Simulation summary

## InGaZnO4 (space group P2/m), Fe on Ga's site, with its cations ordered, in its lowest form at each charge
DD-r2SCAN results
remark: the supercell may bias an open shell's anisotropy; not checked against measurements
biaxial strain coefficient of the formation energy ((001) plane, tensile strain positive) in charge state +1, Fermi energy at the valence-band maximum: -6 meV/%
dE_f/dε (uniaxial stress ∥ [100], tensile ε > 0, q = +1, EF = E_VBM): -17 meV/%

## CH2C(C)C(CH2)CH2(a) → CH2C(C)C(CH)CH2(a) + H(a) on the Ru(10-15) facet
rev-vdW-DF2 results
C-H bond length in the transition state (breaking bond): 1.58 Å
transition-state imaginary-mode wavenumber with immobile slab atoms, sign dropped: 839 cm⁻¹
net Bader charge of the adsorbate at the transition state: -1.25 e
ΔE_ZPE‡ for the forward reaction: -0.20 eV

## amorphous Al2O3 with 7.2 OH per nm², O atom (bonded to 2 H, and to Al of the surface; donating an H bond to O) of intact adsorbed H2O, coverage 0.90 per nm²
r2SCAN on r2SCAN+rVV10 geometries results
remark: one small patch, and a learned potential made the glass; the surface is metastable, as it has a lower form
ground-state q_Bader(O): -1.36 e
Bader charge of O with the core hole (hole charge included): -1.01 e
adsorbate's uptake of Bader electrons in response to core ionisation (overstates the charge transfer): 0.19

## normal-density amorphous SiO2 generated by bond switching, one CH4 molecule, at the migration bottleneck of one glass model, inside a ring with 7 Si and 7 O members, centred 2.23 Å from the nearest atom before gas insertion, tightest contact 1.95 Å from guest H to host O
PBE0-D3(BJ) on r2SCAN+rVV10 geometries results
remark: not checked against measurements; the glass is a bond-switching model
overall permeation barrier along the optimal minimum-energy path (MEP) through the glass, referenced to the isolated gas species: 1.33 eV
percolation barrier for diffusion through the glass, measured from the deepest site: 1.53 eV